Simulation summary

crystal  symmetry  system  functional  remark  result
monoclinic Sn₅GeSi₃C₃  No. 8  +2% biaxial strain in the (010) plane, other dimensions held  PBEsol  without LO-TO splitting  highest optical phonon frequency at Γ 542 1/cm
LiNaAl2S4  I-4  -  r2SCAN  -  density 2.059 g/cc; mean nearest-neighbour (NN) spacing 2.345 angstrom; a-axis lattice constant 5.949 angstrom; unit-cell parameter c 9.669 angstrom; Na-site bond length averaged over the 4 nearest neighbours 2.695 angstrom